First-principles data

PBEsol run on cubic Cu (Fm-3m), indium impurity atom on the (100) facet, unreconstructed, with the step along [011], on the vicinal (9 -1 1) surface with terraces 11.4 Å wide, one In per 7.6 Å of step, with In in place of a top-layer Cu atom at the step's foot finished: vertical distance above the unrelaxed step edge = -1.18 Å, Δx from the unrelaxed step edge (+x towards the lower terrace) = 1.63 Å, d_min(In-Cu) = 2.50 Å